bare NiSi (010) substrate (Pnma axes, b < a, c), N atom (bonded to 2 C and Zr, and to Si of the surface; one of 2 alike) of intact adsorbed Zr(NMe2)4, at a coverage of 0.44/nm² by r²SCAN ΔSCF on r²SCAN+rVV10 geometries (remark: not checked against measurements; the thin slab distorts; the surface is metastable, as it has a lower form; partly dissociated, with a bond stretched by over 18%) -> core-level N 1s binding-energy shift (relative to N bonded to 2 C and Zr in gaseous Zr(NMe2)4, after adding the adsorbate-free surface's work function) 0.89 eV, initial-state part of the N 1s shift (relative to N bonded to 2 C and Zr in gaseous Zr(NMe2)4, after adding the adsorbate-free surface's work function) 2.84 eV, final-state (screening) part of the N 1s shift (relative to N bonded to 2 C and Zr in gaseous Zr(NMe2)4, after adding the adsorbate-free surface's work function) -1.95 eV
bare W(110) surface, N atom (bonded to H, C and N, and to W of the surface) of intact adsorbed benzotriazole, at a coverage of 0.88/nm² by r²SCAN ΔSCF on r²SCAN+rVV10 geometries (remark: not checked against measurements) -> core-level N 1s binding-energy shift (relative to N bonded to H, C and N in gaseous benzotriazole, after adding the adsorbate-free surface's work function) -1.47 eV, initial-state part of the N 1s shift (relative to N bonded to H, C and N in gaseous benzotriazole, after adding the adsorbate-free surface's work function) 1.34 eV, final-state (screening) part of the N 1s shift (relative to N bonded to H, C and N in gaseous benzotriazole, after adding the adsorbate-free surface's work function) -2.81 eV